Computed values

Task: estimate the r2SCAN+rVV10 result for body-centered cubic Li (nonmagnetic calculation).
Answer: mass density 0.55 g/cm³, cohesive energy Ec 1.62 eV per atom and DOS at the Fermi level 0.433 per eV per atom
Measurements on Li (Im-3m) find a cohesive energy of 158 kJ/mol (atomization enthalpy at 0 K). Measurements on Li (bc cubic, Im-3m) find a density of 0.534 g/cm³ (293 K).

Q: What does r2SCAN+rVV10 give for a Pd15P2(10-14) slab in R-3, no. 148?
A: The E_vac − EF is 5.01 eV.